DFT results

With r²SCAN+rVV10, we obtain for the band of the Mo-N stretch of N bonded to Mo and three Ti (mixed with the symmetric Ti-N stretch of N bonded to Mo and three Ti; one mode per cell) at the reacting site after the step N-H* + MoO2Cl2 → N-MoO2Cl* + HCl on NH-terminated TiN(111), with NH occupying all the next-layer N sites (computational cell 0.9 nm² in area) (remark: such values missed their lab check in r2SCAN+rVV10; an idealized termination; the product may have lower forms) a band position (harmonic approximation) of 799 cm^-1 and a harmonic wavenumber with deuterium substituted for hydrogen of 787 cm^-1.